r2SCAN+rVV10 run on Ba3P2O8(01-15) on top of ZnAl2Se4(100) finished: separation work = 0.28 J/m^2, minimum interfacial distance = 3.10 Å, dipole-induced potential shift at the interface = 0.31 eV
r2SCAN run on interface between VH2 and ZnO(0001) finished: interface energy = -0.88 J/m^2
r2SCAN+rVV10 run on ZnGeAs2(100) on top of InGaP2(001) [zincblende (100)], lattice match 3 finished: minimum distance across the interface = 2.32 Å
r2SCAN with HSE06 band edges run on interface between ScRh3 and InAs(001) (remark: this method failed its lab check) finished: Schottky barrier height for electrons = -0.26 eV, Schottky barrier height for holes = 0.51 eV
r2SCAN+rVV10 run on PdHg(101) on top of CaPdF6(01-12) finished: minimum interfacial distance = 2.19 Å, dipole-induced potential shift at the interface = -1.75 eV
r2SCAN+rVV10 run on P42/mnm TiO2(100) on P42/mnm GeO2(100) finished: separation work = 2.74 J/m^2, minimum interfacial distance = 1.89 Å, dipole-induced potential shift at the interface = -0.97 eV
r2SCAN+rVV10 with HSE06 band edges run on monolayer PtSSe stacked on monolayer WS2 finished: conduction band offset of the top layer with respect to the bottom layer = -0.096 eV
r2SCAN with HSE06 band edges run on Pt3Si on AlGaAs2(001) (remark: this method failed its lab check) finished: Schottky barrier height for electrons = 0.81 eV, Schottky barrier height for holes = 0.92 eV
HSE06 with spin–orbit coupling run on junction between Si1−xGex (x = 0.5) and Si1−xGex (x = 0.125) on a (001) Si0.5Ge0.5 substrate finished: conduction band offset of the second layer with respect to the first layer = -0.341 eV, valence band offset of the first layer with respect to the second layer = 0.205 eV, calculated energy gap of the first layer = 0.968 eV, calculated energy gap of the second layer = 0.833 eV
a dielectric-dependent hybrid with spin–orbit coupling run on junction between β-(AlxGa1−x)2O3 (x = 0.25) and β-(AlxIn1−x)2O3 (x = 0.75) on a (010) β-Ga2O3 substrate finished: conduction band offset of the second layer with respect to the first layer = 0.335 eV, calculated energy gap of the first layer = 5.440 eV, calculated energy gap of the second layer = 6.079 eV
r2SCAN+rVV10 with HSE06 band edges run on rhombohedral Al2O3(01-12)/TiO2(100) [P42/mnm] heterojunction finished: valence band offset of the film with respect to the substrate = -0.56 eV, conduction band offset of the film with respect to the substrate = 4.26 eV
dielectric-dependent PBE0 run on amorphous NdO1.09N0.27 on GaN (remark: a learned potential made the glass; 4f levels left out) finished: calculated band gap of the dielectric = 3.363 eV
r2SCAN run on interface between Y5Ge3 and 6H-SiC(000-1) finished: interface energy = 1.39 J/m^2
r2SCAN+rVV10 with HSE06 band edges run on Fd-3m ZrW2(110) on P-4m2 Si3Ge(112) [diamond structure (110)] (remark: this method failed a lab check: a barrier's change between two metals on one substrate) finished: Schottky barrier height for electrons = 0.22 eV, Schottky barrier height for holes = 0.60 eV
r2SCAN+rVV10 run on Co2Al9(101) on top of Rb2Te(111) (remark: this method failed a lab check: work of separation) finished: separation work = 0.64 J/m^2
r2SCAN with HSE06 band edges run on crystalline NbW–amorphous HfO2 interface, with 2 interfacial O atoms per nm² (remark: a learned potential made the glass; doubtful) finished: Schottky barrier height for holes = 3.861 eV
r2SCAN with HSE06 band edges run on interface between ZrGe and 6H-SiC(0001) (remark: this method failed its lab check) finished: Schottky barrier height for electrons = 0.98 eV, Schottky barrier height for holes = 1.93 eV
r2SCAN+rVV10 with HSE06 band edges run on RuTe2(110)/ThS2(100) heterojunction finished: valence band offset of the film with respect to the substrate = 0.41 eV, conduction band offset of the film with respect to the substrate = -0.54 eV
HSE06 with spin–orbit coupling run on In0.125Al0.875N/Al0.375Ga0.625N on GaN(0001) (remark: this method failed a lab check: barrier for holes) finished: valence band offset of the first layer with respect to the second layer = -0.230 eV
r2SCAN+rVV10 run on BL Cr3Se4 (remark: this method failed a lab check: work of separation) finished: interfacial work of separation = 0.372 J/m^2
r2SCAN+rVV10 run on Fm-3m ThP(100) on Pnma PbCl2(100) (remark: this method failed a lab check: work of separation) finished: separation work = 0.93 J/m^2
r2SCAN with HSE06 band edges run on ZrVSi on AlGaN2(0001) (remark: this method failed its lab check) finished: Schottky barrier height for electrons = 0.82 eV, Schottky barrier height for holes = 3.37 eV
r2SCAN+rVV10 with HSE06 band edges run on monolayer WSTe stacked on monolayer WSe2 (remark: this method failed a lab check: barrier for holes) finished: valence band offset of the bottom layer with respect to the top layer = -0.569 eV
r2SCAN+rVV10 run on PtSi(011) on top of B4C(010) finished: minimum interfacial distance = 1.88 Å